Calculated properties

MgCaN₁₂ (F222, no. 22)
functional: PBEsol
static dielectric constant: 14

Au₃LiNa₂C₆ (R32, no. 155)
functional: PBEsol
static dielectric constant: 7

AlGaYN₃ (Imm2, no. 44)
functional: PBEsol
static dielectric constant: 12

CdZnSe₄ (P2₁/c, no. 14)
functional: PBEsol
remark: doubtful
static dielectric constant: 22

GaAlBaSe₄ (Ama2, no. 40)
functional: PBEsol
static dielectric constant: 10

YInGa2Al2N6 (C2)
functional: PBEsol
static dielectric constant: 11

SnZnNa₂S₄ (I4̄2m, no. 121)
functional: PBEsol
static dielectric constant: 7

Na₄Ag₂SbBi (Amm2, no. 38)
functional: PBEsol
remark: doubtful
static dielectric constant: 22